ordered Hf0.5Ti0.5C [R-3m, #166] by DFT-r2SCAN => mean atomic volume 11.3 A^3/atom